Computed values

* Ti2Sm2O5S2 (I4/mmm, No. 139): r²SCAN+rVV10 (remark: 4f moments left out) magnetic moment 0.00 μ_B/atom
* MoTi5 (P-1, No. 2): DFT (r2SCAN) magnetic moment 0.00 μ_B/atom
* InZrMg (Amm2, No. 38): DFT (r2SCAN) magnetic moment 0.00 μ_B/atom
* InPu2 (P6_3/mmc, No. 194): DFT (r2SCAN) magnetic moment 0.00 μ_B/atom
* Sn2InNa (P2_12_12_1, No. 19): r²SCAN+rVV10 magnetic moment 0.00 μ_B/atom
* Fe3CrB2 (Fmm2, No. 42): DFT (r2SCAN) magnetic moment 1.21 μ_B/atom
* Bi7LuGe6O24 (R3, No. 146): r²SCANh magnetic moment 0.00 μ_B/atom
* Ag2SiTe3 (Cc, No. 9): r²SCAN+rVV10 magnetic moment 0.00 μ_B/atom
* AlY5S4 (I4/m, No. 87): r²SCAN+rVV10 magnetic moment 0.00 μ_B/atom
* GaNbSi (Cmcm, No. 63): DFT (r2SCAN) magnetic moment 0.00 μ_B/atom
* Y2Ni3Zn (R-3m): DFT (r2SCAN) magnetic moment 0.00 μ_B/atom
* Sr11C2N10 (P4_2/mnm, No. 136): hybrid DFT (HSE06) magnetic moment 0.00 μ_B/atom
* GdFe3Al9 (C2/m): DFT (r2SCAN) magnetic moment 0.17 μ_B/atom
* Cr2Nb2C3 (C2/m, No. 12): DFT (r2SCAN) magnetic moment 0.00 μ_B/atom
* PdRb6Si2 (R-3m, No. 166): DFT (r2SCAN) magnetic moment 0.00 μ_B/atom
* langasite-type NbFe3Ba3Si2O14: r²SCAN+U (remark: the magnetic order is undecided) magnetic moment 0.22 μ_B/atom